CuRuAl2 in No. 123, 4/4 superlattice
functional: r²SCAN
DOS within ~0.4 eV of EF: 0.414 states/eV per atom

VWO4 in Pmn21, 2 + 2 superlattice
functional: r²SCAN
DOS within ~0.4 eV of EF: 0.363 states/eV per atom
near-EF spin polarization: 43.70 %
maximum site-projected spin moment: 1.465 Bohr magnetons

SrCaNb2O6 in P4/mmm, 1 + 1 superlattice
functional: PBEsol
DOS within ~0.4 eV of EF: 0.248 states/eV per atom
Hill-averaged shear modulus GH: 77.03 GPa
aggregate Young's modulus Y (VRH): 203.7 GPa
Poisson's ratio νH in the Hill approximation: 0.322
longitudinal wave speed cL in a polycrystal: 7.435 km/s
transverse wave speed cT in a polycrystalline solid: 3.808 km/s

BaSrNi2S6 in No. 164, 2/2 superlattice
functional: r2SCAN+rVV10
remark: doubtful: the average over energy may be far from the value at the Fermi level itself, and can even change the other way
DOS within ~0.4 eV of EF: 0.387 states/eV per atom

NiAs-type IrSn in P63/mmc
functional: LDA
DOS within ~0.4 eV of EF: 0.444 states/eV per atom

BaNiRuGe2 in No. 119
functional: PBEsol
DOS within ~0.4 eV of EF: 0.409 states/eV per atom

L12 TiPd3 in Pm-3m
functional: r2SCAN+SOC
DOS within ~0.4 eV of EF: 0.815 states/eV per atom

Zr2Cu2SnSiP2 in No. 115
functional: HSE06
DOS within ~0.4 eV of EF: 0.139 states/eV per atom